r²SCAN+rVV10 gives an isolated Au adatom on Cu(110) under 1.5% biaxial tensile strain an adatom–Cu bond length (shortest) at the lowest-barrier diffusion transition state of 2.44 Å, a Δz from the clean surface's topmost atom, at the saddle point of the hop with the lowest activation energy of 1.30 Å, a net atomic charge from Bader analysis at the saddle of the easiest hop of -0.40 e and an absolute value of the Hirshfeld-projected spin moment on the adatom, easiest-hop TS of 0.00 Bohr magnetons.